Calculated properties

amorphous In-Zn mixed oxide with a molar In-to-Zn ratio of 1:1, In atom (neighbours O at 2.09, 2.14, 2.14, 2.14 and 2.25 Å; nearest metal In at 2.92 Å; 4.5 Å from the defect) at an O vacancy (charge +1; the missing O was bonded to 3 In; nearest metals In at 1.9 Å, In at 2.1 Å, In at 2.7 Å, Zn at 3.0 Å and Zn at 3.3 Å)
functional: r²SCAN
remark: not checked against measurements; a learned potential made the glass; this method's Ga and In couplings were 30 to 70% too small in two measured radicals; the isotropic part lacks core polarization; this form is never the stable one in HSE06
¹¹⁵In Fermi contact hyperfine coupling: -24.2 MHz
¹¹⁵In HFCC (smallest-magnitude principal component): -23.0 MHz
A_mid(¹¹⁵In) (hyperfine principal value of intermediate magnitude): -24.7 MHz
A_max(¹¹⁵In) (hyperfine principal value of largest magnitude): -24.9 MHz